compound; method; remark; transition-state Sc–H bond length for the bond being broken [angstrom]; dTS(H–H) of the forming bond [angstrom]; imaginary frequency of the transition state (magnitude, rigid slab) [cm⁻¹]; net adsorbate charge at the transition state from Bader analysis [e]; ZPE correction to Ea,fwd [eV]
the reaction ScHI2* + H* → ScI2* + H2* on Al/Sc-terminated Al3Sc(111); rev-vdW-DF2; "the saddle is only one stage's, and another may be higher; DFT didn't follow the whole path"; 2.10; 1.02; 550; -0.52; -0.04